{"formula": "Fe2HfSi2 (010)", "sg": "Pbcm, no. 57", "case": "10.4 Å film", "xc": "GGA-PBEsol", "remark": "doubtful", "mean nearest-neighbour (NN) spacing [angstrom]": 2.349, "z_max − z_min of the slab's atomic positions [angstrom]": 9.833, "closest atom–atom distance [angstrom]": 2.207}
{"formula": "SrAgBiSe3 (010)", "sg": "P21/m, no. 11", "case": "10.4 Å film", "xc": "HISS+SOC", "remark": "doubtful: it includes the strain energy of another functional's geometry", "surface energy per unit area [J/m2]": 0.35}
{"formula": "Pd7Cu4In (001)", "sg": "P-1, no. 2", "case": "6.6 Å film", "xc": "r²SCAN", "work function φ [eV]": 4.99}
{"formula": "Cu2C3S3", "sg": "P-1, no. 2", "case": "ruthenium replacing copper (Ru_Cu) (site 1 of 3), 1 in 8", "xc": "PBEsol+DMFT", "maximum dynamically screened moment of a d shell in the paramagnetic state [Bohr magnetons]": 1.120, "largest equal-time local magnetic moment of any d shell [Bohr magnetons]": 1.697}